Calculated properties

At the GGA-PBEsol level, V3Cr3Au2 (space group R32, no. 155) (superlattice period 1 + 1) (remark: doubtful) shows a mass per unit volume of 10.97 g/cm³, a mean NN distance of 2.434 Å, a lattice parameter a of 6.709 Å, an average nearest-neighbor distance around V (CN = 14) of 2.759 Å and an average nearest-neighbor distance around Cr (CN = 14) of 2.749 Å.

According to GGA-PBEsol, Mg4Co2Zn3Cd3 (space group R-3m, no. 166) (superlattice period 2 + 2) has a mass per unit volume of 6.124 g/cm³, a mean NN distance of 2.680 Å, a lattice parameter a of 5.305 Å, a lattice parameter c of 49.96 Å, an average nearest-neighbor distance around Zn (CN = 6) of 2.592 Å and an average nearest-neighbor distance around Cd (CN = 6) of 2.668 Å.

In experiments on TiGe (orthorhombic, Pmm2), the density is 5.86 g/cm³. At the r²SCAN level, TiGe (space group Pnma, no. 62) shows a mass per unit volume of 6.267 g/cm³, a mean NN distance of 2.571 Å, a lattice parameter a of 6.690 Å, a lattice constant b of 3.737 Å, a lattice parameter c of 5.108 Å and an average nearest-neighbor distance around Ge (CN = 9) of 2.658 Å.

According to HSE, Na2SrCaSb2 (space group P-4m2) (4 + 4 superlattice) has a mass per unit volume of 3.277 g/cm³, a mean NN distance of 3.244 Å, a lattice parameter a of 5.308 Å, a lattice parameter c of 30.02 Å, an average nearest-neighbor distance around Ca (CN = 4) of 3.218 Å and an average nearest-neighbor distance around Sr (CN = 4) of 3.283 Å.

According to r²SCAN, Ti4GeB2P (space group P-6m2, no. 187) has a mass per unit volume of 4.721 g/cm³, a mean NN distance of 2.334 Å, a lattice parameter a of 3.241 Å, a lattice parameter c of 12.24 Å and an average nearest-neighbor distance around B (CN = 6) of 2.244 Å.

According to r2SCAN+D3(BJ), HfSnS4 (space group C2/m, no. 12) has a mass per unit volume of 5.162 g/cm³, a mean NN distance of 2.542 Å, a lattice parameter a of 13.35 Å, a lattice constant b of 3.630 Å, a lattice parameter c of 6.360 Å and an interaxial angle β in the conventional cell of 117.4 deg.

According to r²SCAN, Ti2AlInN (space group P2/c, no. 13) (superlattice period 2 + 2) has a mass per unit volume of 5.416 g/cm³, a mean NN distance of 2.339 Å, a lattice parameter a of 9.759 Å, a lattice constant b of 6.102 Å, a lattice parameter c of 5.270 Å and an interaxial angle β in the conventional cell of 100.6 deg.

According to r²SCAN, Ta2Mo3W3 (space group Pmmm, no. 47) (superlattice period 1 + 1) has a mass per unit volume of 15.38 g/cm³, a mean NN distance of 2.761 Å, a lattice parameter a of 4.509 Å, a lattice constant b of 4.509 Å, a lattice parameter c of 6.379 Å and an average nearest-neighbor distance around Mo (CN = 8) of 2.761 Å.

According to r²SCAN, Pb2HfZrO6 (space group Amm2, no. 38) (superlattice period 2 + 2) has a mass per unit volume of 8.975 g/cm³, a mean NN distance of 2.099 Å, a lattice parameter a of 16.50 Å, a lattice constant b of 5.861 Å, a lattice parameter c of 5.971 Å and an average nearest-neighbor distance around Hf (CN = 6) of 2.088 Å.

According to r²SCAN, La2Y2GePTe2 (space group Cmmm, no. 65) (superlattice period 3 + 3) has a mass per unit volume of 5.756 g/cm³, a mean NN distance of 3.030 Å, a lattice parameter a of 8.719 Å, a lattice constant b of 12.31 Å, a lattice parameter c of 13.14 Å and an average nearest-neighbor distance around La (CN = 6) of 3.130 Å.

At the GGA-PBEsol level, Na2ZnFeF6 (space group C2/m) (1 + 1 superlattice) shows a mass per unit volume of 4.056 g/cm³, a mean NN distance of 2.097 Å, a lattice parameter a of 10.23 Å, a lattice constant b of 3.023 Å, a lattice parameter c of 7.442 Å and an interaxial angle β in the conventional cell of 90.50 deg.

According to HSE, Sc2VPO8 (space group P2/c) (2 + 2 superlattice) has a mass per unit volume of 3.740 g/cm³, a mean NN distance of 1.699 Å, a lattice parameter a of 5.558 Å, a lattice constant b of 9.453 Å, a lattice parameter c of 5.621 Å and an interaxial angle β in the conventional cell of 115.6 deg.

At the r²SCAN level, Hf4Os2Al3In3 (space group P-3m1) (2 + 2 superlattice) shows a mass per unit volume of 11.51 g/cm³, a mean NN distance of 2.768 Å, a lattice parameter a of 5.391 Å, a lattice parameter c of 17.43 Å, an average nearest-neighbor distance around Al (CN = 6) of 2.659 Å and an average nearest-neighbor distance around In (CN = 6) of 2.722 Å.

According to r²SCAN, ScGaInAlN4 (space group P1, no. 1) (superlattice period 2 + 2) has a mass per unit volume of 5.062 g/cm³, a mean NN distance of 1.962 Å, a lattice parameter a of 5.273 Å, a lattice constant b of 5.819 Å, a lattice parameter c of 6.682 Å and an average nearest-neighbor distance around Sc (CN = 4) of 2.106 Å.

According to r²SCAN, BaCaCuZn4Ge3 (space group P-4m2) (2 + 2 superlattice) has a mass per unit volume of 6.062 g/cm³, a mean NN distance of 2.676 Å, a lattice parameter a of 4.275 Å, a lattice parameter c of 21.59 Å, an average nearest-neighbor distance around Ca (CN = 16) of 3.317 Å and an average nearest-neighbor distance around Ba (CN = 16) of 3.417 Å.

In experiments on UNi4Sn (F-43m), a = 6.984 Å (MgCu4Sn type). According to GGA-PBEsol, UNi4Sn (space group F-43m, no. 216) has a mass per unit volume of 11.78 g/cm³, a mean NN distance of 2.589 Å, a lattice parameter a of 6.936 Å and an average nearest-neighbor distance around Ni (CN = 6) of 2.452 Å.